Simulation summary

According to a dielectric-dependent hybrid + spin-orbit coupling, the BaZrO₃/PbHfO₃ heterojunction, (001) orientation, at the in-plane lattice constant of PbHfO₃ (remark: this method failed a lab check: barrier for electrons) has a band offset CBM(PbHfO₃) − CBM(BaZrO₃) of -0.734 eV.
At the HSE06 + spin-orbit coupling level, AlAs0.25Sb0.75/In0.625Ga0.375As0.6875Sb0.3125 on GaSb(110) shows a band offset CBM(In₀.₆₂₅Ga₀.₃₇₅As₀.₆₈₇₅Sb₀.₃₁₂₅) − CBM(AlAs₀.₂₅Sb₀.₇₅) of -1.140 eV, a band offset VBM(AlAs₀.₂₅Sb₀.₇₅) − VBM(In₀.₆₂₅Ga₀.₃₇₅As₀.₆₈₇₅Sb₀.₃₁₂₅) of -0.198 eV, a calculated band gap of AlAs₀.₂₅Sb₀.₇₅ of 1.462 eV and a calculated band gap of In₀.₆₂₅Ga₀.₃₇₅As₀.₆₈₇₅Sb₀.₃₁₂₅ of 0.125 eV.
According to HSE06 + spin-orbit coupling, GaAs/In0.375Ga0.625P on GaAs(001) has a band offset CBM(In₀.₃₇₅Ga₀.₆₂₅P) − CBM(GaAs) of 0.225 eV, a band offset VBM(GaAs) − VBM(In₀.₃₇₅Ga₀.₆₂₅P) of 0.422 eV, a calculated band gap of GaAs of 1.304 eV and a calculated band gap of In₀.₃₇₅Ga₀.₆₂₅P of 1.951 eV.
According to a dielectric-dependent hybrid + spin-orbit coupling, Ba0.5Pb0.5Hf0.5Ti0.5O3/SrHf0.5Ti0.5O3 on KTaO3(001) (remark: this method failed a lab check: barrier for electrons) has a band offset CBM(SrHf₀.₅Ti₀.₅O₃) − CBM(Ba₀.₅Pb₀.₅Hf₀.₅Ti₀.₅O₃) of 0.380 eV.